1. potassium magnesium chloride (Pnma): r²SCAN n-type DOS effective mass 0.44 m_0, NC (300 K) 7.3e+18 cm⁻³, splitting between the lowest and second-lowest conduction bands 1.25 eV, hole effective mass 2.7 m_0, hole density-of-states effective mass 7.0 m_0, VB effective density of states at 300 K 4.6e+20 cm⁻³